Simulation summary

formula & space group & system & method & calculated smallest direct gap [eV] \\
\hline
ZrPtS4 & P2/m & +1.5% biaxial strain in the (100) plane, other dimensions held & DFT-LDA & 0.806 \\